Calculated properties

TASK run on a Si vacancy near the interface of pseudomorphic Si0.75Ge0.25 on Si(001), 7.5 Å into the Si from interface 1, at a site bonded to 4 Si (remark: one site in one model; shallow levels aren't counted) finished: most stable defect charge state with the Fermi energy at the valence-band maximum of Si0.75Ge0.25 = 0.00 e, q (E_F at Si0.75Ge0.25 CBM) = -2 e
r²SCAN run on H_i near the SiO2/Si0.75Ge0.25(001) interface, Si0.75Ge0.25 coherently strained to Si, host a-SiO2, depth from interface 1: 5.6 Å, bonded neighbors: 1 O at q = +1, 1 Si at q = -1 (remark: one site in one model; shallow levels aren't counted; its depth differs with its charge) finished: most stable defect charge state with the Fermi energy at the valence-band maximum of Si0.75Ge0.25 = 1 e, q (E_F at Si0.75Ge0.25 CBM) = -1 e
HISS run on interstitial hydrogen near the interface of a HfO2/SiO2 stack on Si0.75Ge0.25(001) strained to the Si lattice, 1.0 Å into the Si0.75Ge0.25 from interface 1, the upper (001) face of Si0.75Ge0.25 against SiO2, bonded to 2 Si at charge +1, bonded to 1 Si at charge -1 (remark: one site in one model; shallow levels aren't counted; probably a metastable form; its depth differs with its charge) finished: most stable defect charge state with the Fermi energy at the valence-band maximum of Si0.75Ge0.25 = 1 e, q (E_F at Si0.75Ge0.25 CBM) = -1 e